Relaxed structures from a DFT study of La(iPrCp)3 adsorbed on bare Cu(111)

They can include metastable forms and reference structures, such as a clean host or a free molecule. Learned potentials proposed many of the starting structures, and made any amorphous part.

A slab (C24Cu108H33La), relaxed in r2SCAN+rVV10 with the first 54 atoms held:
166
Lattice="13.0813 0 0 -6.5407 11.3288 0 0 0 30" pbc="T T F"
Cu 2.907 0 5
Cu 7.267 0 5
Cu 11.628 0 5
Cu 0.727 1.259 5
Cu 5.087 1.259 5
Cu 9.448 1.259 5
Cu -1.454 2.518 5
Cu 2.907 2.518 5
Cu 7.267 2.518 5
Cu 0.727 3.776 5
Cu 5.087 3.776 5
Cu 9.448 3.776 5
Cu -1.454 5.035 5
Cu 2.907 5.035 5
Cu 7.267 5.035 5
Cu -3.634 6.294 5
Cu 0.727 6.294 5
Cu 5.087 6.294 5
Cu -1.454 7.553 5
Cu 2.907 7.553 5
Cu 7.267 7.553 5
Cu -3.634 8.811 5
Cu 0.727 8.811 5
Cu 5.087 8.811 5
Cu -5.814 10.07 5
Cu -1.454 10.07 5
Cu 2.907 10.07 5
Cu 1.454 0 7.056
Cu 5.814 0 7.056
Cu 10.174 0 7.056
Cu -0.727 1.259 7.056
Cu 3.634 1.259 7.056
Cu 7.994 1.259 7.056
Cu 1.454 2.518 7.056
Cu 5.814 2.518 7.056
Cu 10.174 2.518 7.056
Cu -0.727 3.776 7.056
Cu 3.634 3.776 7.056
Cu 7.994 3.776 7.056
Cu -2.907 5.035 7.056
Cu 1.454 5.035 7.056
Cu 5.814 5.035 7.056
Cu -0.727 6.294 7.056
Cu 3.634 6.294 7.056
Cu 7.994 6.294 7.056
Cu -2.907 7.553 7.056
Cu 1.454 7.553 7.056
Cu 5.814 7.553 7.056
Cu -5.087 8.811 7.056
Cu -0.727 8.811 7.056
Cu 3.634 8.811 7.056
Cu -2.907 10.07 7.056
Cu 1.454 10.07 7.056
Cu 5.814 10.07 7.056
Cu 2.173 1.242 9.098
Cu 10.903 1.247 9.088
Cu 6.537 1.254 9.112
Cu 0 2.505 9.1
Cu 4.353 2.502 9.093
Cu 8.705 2.504 9.103
Cu 2.175 3.764 9.098
Cu 6.545 3.766 9.142
Cu 10.899 3.764 9.094
Cu -0.001 5.022 9.099
Cu 4.353 5.025 9.095
Cu 8.706 5.029 9.106
Cu -2.182 6.281 9.093
Cu 2.173 6.285 9.097
Cu 6.539 6.276 9.116
Cu -0.008 7.538 9.1
Cu 4.352 7.545 9.096
Cu 8.712 7.547 9.094
Cu -2.19 8.795 9.103
Cu 2.171 8.799 9.101
Cu 6.53 8.803 9.096
Cu -4.369 10.056 9.102
Cu -0.014 10.05 9.092
Cu 4.353 10.06 9.101
Cu -2.19 11.309 9.094
Cu 2.171 11.311 9.09
Cu 6.535 11.317 9.101
Cu 0.715 1.24 11.145
Cu 5.056 1.222 11.119
Cu 9.467 1.213 11.098
Cu 2.88 2.494 11.135
Cu 11.625 2.495 11.137
Cu 0.716 3.758 11.142
Cu 5.039 3.755 11.114
Cu 9.467 3.767 11.093
Cu -1.453 5.024 11.136
Cu 2.882 5.022 11.134
Cu -3.62 6.312 11.115
Cu 0.717 6.277 11.144
Cu 5.065 6.287 11.124
Cu -1.456 7.54 11.149
Cu 2.894 7.535 11.143
Cu 7.261 7.562 11.134
Cu -3.641 8.803 11.149
Cu 0.716 8.785 11.143
Cu 5.077 8.795 11.143
Cu -1.465 10.048 11.147
Cu 2.9 10.043 11.141
Cu 7.258 10.057 11.145
Cu -3.648 11.309 11.146
Cu 0.717 11.278 11.115
Cu 5.085 11.306 11.145
Cu 7.26 2.471 11.185
Cu 7.266 5.059 11.202
H 9.082 4.215 13.305
H 7.959 1.752 13.36
C 7.421 2.695 13.406
C 8.022 3.998 13.407
H 4.162 5.428 13.574
C 6.061 2.859 13.801
C 7.032 4.929 13.8
H 2.214 9.911 13.846
H 5.344 2.058 13.897
H 7.191 5.991 13.927
H 3.258 3.153 13.968
H -1.793 4.942 13.97
C 5.82 4.226 14.061
H 6.793 0.036 14.172
H -0.221 4.221 14.258
H 10.226 2.631 14.397
H -0.017 8.946 14.386
H 9.289 0.127 14.504
C 4.517 4.862 14.456
H 11.795 1.938 14.709
C 2.158 10.561 14.724
C 3.443 3.838 14.801
C -1.066 4.705 14.754
H 2.501 4.342 15.025
C 0.704 10.881 15.053
C 10.967 2.463 15.192
H -0.724 5.65 15.181
H 9.573 6.066 15.222
H 5.429 6.645 15.33
C -0.081 9.582 15.275
H -1.134 9.784 15.474
C 4.704 5.871 15.59
H 2.641 10.037 15.554
H 3.73 3.247 15.677
C -1.667 3.791 15.816
H 3.758 6.363 15.822
H 10.544 1.785 15.942
H 4.988 1.142 16.07
La 7.758 3.248 16.113
C 9.459 5.509 16.142
H 0.327 9.032 16.127
C 7.098 0.469 16.242
H -0.886 3.557 16.549
H 5.049 5.372 16.505
C 5.918 1.151 16.62
C 10.275 4.437 16.568
C 8.482 5.751 17.136
H 7.733 6.531 17.112
H 9.058 0.307 17.3
C 8.055 0.71 17.266
C 9.795 4.021 17.836
C 6.139 1.795 17.861
C 8.696 4.835 18.191
C 7.46 1.511 18.267
H 5.41 2.37 18.417
H 10.219 3.227 18.437
H 8.134 4.778 19.112
H 7.933 1.846 19.178
